{"compound": "F on O's site in amorphous In-Ga-Zn oxide (In:Ga:Zn = 10:1:1)", "system": "mean over sites, Fermi level at the conduction band minimum, against ½F2 and ½O2", "method": "HSE06 (relaxed in HSE06)", "remark": "a learned potential made the glass; not checked against measurements; some sites trap no further electrons", "E_form, charge state +1 [eV]": -1.36}
{"compound": "H interstitial in amorphous InGaZnO4 (cooling rate 3 K/ps)", "system": "mean over sites, Fermi level at the conduction band minimum, against ½H2", "method": "HSE06", "remark": "a learned potential made the glass; not checked against measurements; some of its traps are shallow in r2SCAN, and may ionise in a larger cell", "E_form, charge state -1 [eV]": 0.86}
{"compound": "HCO adsorbed on Mo(110) precovered with 5.3 Cl per nm²", "system": "1.12 nm² cell", "method": "RPBE//rev-vdW-DF2", "remark": "the same calculation in rev-vdW-DF2 missed its lab check on clean surfaces; the layer rearranges into a higher form than its reference, and a lower one may exist", "E_f [CH4(g)/H2O(g)/H2(g) reference] [eV]": 1.58, "ΔE_ads relative to the clean surface (positive = weaker adsorption) [eV]": 0.62}
{"compound": "Hf(CH3NCH2) on Hf/N-terminated HfN(100)", "method": "optB88-vdW//rev-vdW-DF2", "remark": "the same calculation in rev-vdW-DF2 missed its lab check; the program warned about an electronic state", "ΔEf [Hf(s), CH4(g), NH3(g), H2(g) reference] [eV]": 1.99}